Calculated properties

Task: estimate the r2SCAN+rVV10 result for Hf3TiSe5Te3 (No. 156) (pressurized to 2 GPa).
Answer: volume 25.0 Å³ per atom

Q: What does HSE give for AuBiIn (No. 216)?
A: The calculated band gap is 0.00 eV.

Task: estimate the PBEsol+DMFT result for TaW2MoP4 (No. 25).
Answer: largest lasting moment of a d shell in the paramagnet 0.121 μB, largest instantaneous moment of a d shell 1.733 μB and mass enhancement of the quasiparticles 1.032

Task: estimate the r2SCAN+SOC result for Mo4S7Te (R3m).
Answer: volume 19.3 Å³ per atom

Task: estimate the GGA-PBEsol result for HfTaNbSi6 (No. 3).
Answer: phonon-limited resistivity at 300 K 15.2 μΩ cm

Q: What does HISS give for ReIn (No. 191) (fixed MnIn cell) (remark: without LO-TO splitting)?
A: The highest zone-center phonon is 181 cm⁻¹.

Task: estimate the GGA-PBEsol result for CaZrCu2 (P4/mmm).
Answer: volume 19.0 Å³ per atom

Task: estimate the LDA result for ScInN2 (Pmma).
Answer: electron effective mass 0.25 electron masses

Q: What does MACE-MPA-0 (machine-learned potential) give for MgPt2Sn (No. 139) (remark: doubtful: it relaxed to a cell whose proportions differ from the given one's by over 8%)?
A: The volume is 17.3 Å³ per atom.

Q: What does r2SCAN+SOC give for V2MoRu (No. 225)?
A: The density of states within about 0.2 eV of the Fermi level is 0.419 states/eV per atom.

Q: What does LDA give for Cd2Zn3SeTe4 (No. 160) (remark: doubtful: it includes the strain energy of another functional's geometry)?
A: The formation energy is -0.28 eV per atom.

Task: estimate the AM05 result for AgZnGe (F-43m).
Answer: formation energy 0.16 eV per atom